Computed values

| Compound | Case | Method | Remark | Result |
|---|---|---|---|---|
| Co atom dissolved interstitially in amorphous Al2O3 | q = 0 e, averaged over the simulation cells | HSE06 on r²SCAN geometries | not checked against measurements; a learned potential made the glass; charge or spin leaves the guest in some cells; an electronic state is unsure | barrier to migrate 10 Å from its lowest site 2.12 eV |
| N vacancy close to the Al0.25Ga0.75N(0001)/Al2O3 interface | 4.0 Å into the Al0.25Ga0.75N from interface 1, the Ga face, (0001), of Al0.25Ga0.75N against Al2O3, total charge +2, reaction: H in the N vacancy → the vacancy + H on a nearby anion | r²SCAN + transition-state theory with a kT/h prefactor | one path at one site in one model; the products have a lower arrangement; not checked against measurements | log10 of the zero-point-corrected reverse rate per second (at 125 °C) 6.1; log10 of the zero-point-corrected reverse rate per second (at 400 °C) 9.1 |
| tetragonal (P42/nmc) HfO2 with La on 12.5% of the cation sites and compensating vacancies on 3.12% of the O sites | stress-free, one quasi-random Hf28La4O62 cell | PBEsol | the same calculation in r2SCAN+rVV10 missed its lab check; the tetragonal cell is distorted, and is tetragonal only on average; linear only in small fields; nearer to cubic than to tetragonal | mean static permittivity (at fixed strain) 34.0; lowest principal static permittivity (at fixed strain) 28.3; middle principal static permittivity (at fixed strain) 30.0; highest principal static permittivity (at fixed strain) 43.6 |
| H-terminated Si0.5Ge0.5(100)-(2×1) (one H per dimer atom) | butanethiol adsorbed, surface cell area 1.22 nm² | r²SCAN+rVV10 | not checked against measurements; one random arrangement of the alloy | molecular adsorption energy (negative if bound) -0.39 eV |
| wurtzite AlN with Sc on 33.3% of the cation sites | (0001) film at -1% biaxial strain, one quasi-random Al32Sc16N48 cell | r²SCAN+rVV10 | not checked against measurements | static permittivity perpendicular to c (at fixed strain) 9.31; static permittivity along c (at fixed strain) 12.20 |
| wurtzite-type Al0.67Sc0.33N containing Ge at 18.8% of cation sites and charge-balancing cation vacancies at 6.25% of cation sites | cell and ions relaxed to zero stress, single Al20Sc16Ge9N48 SQS cell | PBEsol | - | static permittivity perpendicular to c (at fixed strain) 10.82; static permittivity along c (at fixed strain) 16.92 |
| PtO⁻ + O dissociation channel of electron attachment to an isolated PtO2 molecule | - | PBE0-D3(BJ)//ωB97X-D3(BJ) | not checked against measurements | thermochemical threshold energy at 0 K 2.39 eV |
| amorphous SiO2 with 4.1 OH per nm² | tricarbonyl(trimethylenemethane)ruthenium adsorbed on a full inhibitor layer of benzotriazole (bound by benzotriazole + OH* → C6H4N3* + H2O; 2.1 per nm²), 1.45 nm² cell | transition-state theory on r²SCAN+rVV10 | not checked against measurements; one patch of a glass that a learned potential made; the slab has a lower form; with estimated vibrations | Arrhenius activation energy of molecular desorption (250 °C) 0.67 eV; log10 of the prefactor of molecular desorption in s⁻¹ (250 °C) 17.6; log10 of the rate constant of molecular desorption in s⁻¹ (150 °C) 9.5; log10 of the rate constant of molecular desorption in s⁻¹ (250 °C) 11.1; log10 of the rate constant of molecular desorption in s⁻¹ (350 °C) 12.1 |
| the reactant complex of the gas-phase protolysis HfF4 + CH3OH → Hf(CH3O)F3 + HF | singlet | ωB97X-D3(BJ) | - | H-F distance (bond that the reaction forms) 2.52 Å; H-F Mayer bond order (bond that the reaction forms) 0.00 |
| bare Si(100), with buckled dimers (p(2×2)) | reaction SiH3Cl → SiH3* + Cl*, 1.18 nm² cell | optB88-vdW//r²SCAN+rVV10 | not checked against measurements | reaction energy (from the separated reactants to the adsorbed products) -2.24 eV |
| B-substituted AlN in the layered hexagonal phase, kept flat, with B at 8.33% cation-site occupancy | in-plane lattice fixed to that of wurtzite (0001) at 0% biaxial strain, one Al44B4N48 special quasirandom structure | r2SCAN | not checked against measurements | energy relative to the wurtzite film 400.1 meV per formula unit |
| gas-phase ion-pair formation e⁻ + [AlMe2Cl]2 → AlMe2Cl⁺ + AlMe2Cl⁻ + e⁻ | - | ωB97M-V//ωB97X-D3(BJ) | not checked against measurements | thermochemical threshold energy at 0 K 10.61 eV |